Q: What does r2SCAN give for interstitial Cu at the Σ5 (310)[001] symmetric tilt grain boundary in diamond-cubic Si (most stable interstitial site, charge +1, one solute atom per 0.94 nm²) (remark: not checked against measurements; no finite-size charge correction)?
A: The segregation energy from an interstitial site in bulk Si (negative if bound) is -0.39 eV.